When TiZrS4Br3Cl [No. 1] is calculated with MS0 (remark: doubtful), the mean electron effective mass is 3.16 m_e. We ran TASK on InSbS3 [No. 36] and found that its mean electron effective mass is 0.46 m_e.